DFT results

- TiB2 (titanium diboride) in P6/mmm, vacancy-assisted Au migration, Ti-site substitutional–vacancy pair, vacancy also on the Ti site: r2SCAN Q_Bader(Au), lowest-energy state -0.09 e, local magnetic moment on Au in the most stable configuration 0 μ_B, relaxation volume in the lowest-energy state 4.6 Å^3, minimum Au-B distance in the ground state 2.23 Å, minimum Au-Ti distance in the ground state 2.83 Å